First-principles data

monolayer SnS2 on a polar monolayer of α-In2Se3-type In2Te3, 2×2 on √3×√3 cells, rotated by 30°, the polar layer strained to fit, the polar layer's dipole towards SnS2, which lies on its fourfold side by optB86b-vdW (remark: not checked against measurements; rough, as the gap is nearly or fully closed) -> conduction band offset (SnS2's edge minus the polar layer's) -0.648 eV, conduction band edge of SnS2 relative to the vacuum below the polar layer -5.492 eV